Simulation summary

When fluorine incorporated on the oxygen sublattice adjacent to titanium incorporated on the hafnium sublattice in ferroelectric orthorhombic HfO2 (charge 0, spin 1/2, on the O site with 3 Hf at a mean 2.10 Å, about C1 symmetry, nucleus: Ti with 6 O at 2.04 to 2.39 Å and 1 F at 2.15 Å, part of the defect and with the most spin) is calculated with hybrid DFT (HSE06) (remark: the electron may be partly the host's own), the integrated spin magnetization in the atom's Voronoi volume is 0.911 electrons, the s-orbital spin population in the atom's PAW sphere is 0.005 electrons, the p-projected spin magnetization within the atom's PAW sphere is 0.006 electrons and the d-projected spin magnetization within the atom's PAW sphere is 0.882 electrons.